Calculated properties

When CaMgSb2 [Pmmn, #59] is calculated with r²SCAN+D3(BJ) (remark: doubtful: it includes the strain energy of another functional's geometry), the ΔHf is -0.80 eV per atom.
We ran DFT-HSE06 on Pd2AuAg2In2 [C2/m, #12] (remark: doubtful: it includes the strain energy of another functional's geometry) and found that its ΔHf is -0.33 eV per atom.
When Ir3NiB3 [R-3, #148] is calculated with BEEF-vdW, the ΔHf is -0.17 eV per atom.
We ran DFT-HSE06 on SrAuCuGe2 [I-4m2] (remark: doubtful: it includes the strain energy of another functional's geometry) and found that its ΔHf is -0.43 eV per atom.
We ran DFT-r2SCAN on ordered Mg0.2Cd0.8Se0.4Te0.6 [R3m, #160] and found that its ΔHf is -0.73 eV per atom.
We ran DFT-r2SCAN on Fe3Co [P4/nmm, #129] and found that its ΔHf is -0.14 eV per atom.
We ran rev-vdW-DF2 on Au2Zn2In [P4/mbm] (remark: doubtful: it includes the strain energy of another functional's geometry) and found that its ΔHf is -0.15 eV per atom.
When La3RhZn3Sn2 [P-62m, #189] is calculated with PET-MAD-S 1.6 (machine-learned potential), the ΔHf is -0.68 eV per atom.